Calculated properties

Formula & Space group & Method & Remark & Formation enthalpy [eV/atom] \\
\hline
C15 TiCo$_2$ & Fd$\bar{3}$m & LDA & doubtful: it includes the strain energy of another functional's geometry & -0.3 \\